Computed values

(010) Al6Cu5Rh surface in Cmmm, #65, thickness t = 18.9 Å; optB88-vdW (remark: doubtful: it includes the strain energy of another functional's geometry); surface energy: 1.00 J/m2
hexagonal CdS, molybdenum-on-cadmium substitution, substituted fraction x = 1/18; r2SCAN0 (remark: doubtful); computed widest gap near the Fermi level: 1.261 eV; net spin moment of the cell: 2 μB; largest spin moment on one atom: 2.314 μB [observed: undoped CdS (hexagonal, P63mc): band gap 2.42 eV]
(001) GaN5Sc4 surface in Immm, #71, thickness t = 7.8 Å; PBEsol; electron affinity: 2.80 eV
Se4Ti3 in P63/m, #176, carbon-on-selenium substitution (6-fold site), substituted fraction x = 1/16; r2SCAN+D3(BJ)-ATM (remark: doubtful: the average over energy may be far from the value at the Fermi level itself, and can even change the other way); density of states within about 0.4 eV of the Fermi level: 0.585 states/eV per atom
orthorhombic GeMgN2, iridium-on-germanium substitution, substituted fraction x = 1/8; optB88-vdW; net spin moment of the cell: 1 μB; largest spin moment on one atom: 0.459 μB
Ta2V3W in R-3m, #166, neutral missing tantalum atom, 24 atoms per supercell; LDA+U; density of states within about 0.4 eV of the Fermi level: 1.018 states/eV per atom
MoPd8 in I4/mmm, #139; HSE06; computed band gap: 0.00 eV
(001) Br2ClTl3 surface in Immm, #71, thickness t = 13.7 Å; PBEsol; ionization potential: 5.41 eV